Simulation summary

## (011̄2)-oriented 33R-carborundum surface (R3m, rhombohedral), Si-terminated, with C (out of SiC) and Si beneath, from the bulk band edges
r²SCAN results
EA: 3.5 eV
experiment: SiC (4H, P63mc): electron affinity 3.8 eV (approximate value)

## Ba5P4 (Cmce), (001) surface, ending in 2 Ba over P, from the bulk band edges
HSE results
EA: 0.6 eV

## (110)-oriented tetragonal perovskite strontium tantalum oxynitride surface, Sr₂O₂-terminated, with O beneath, from the bulk band edges
HSE results
EA: 0.7 eV

## (100)-oriented Mg₃CdTe₄ surface (P4̄3m, cubic), terminated by Mg (out of MgCd), with 2 Te beneath, from the bulk band edges
r2SCAN+rVV10 results
EA: 4.7 eV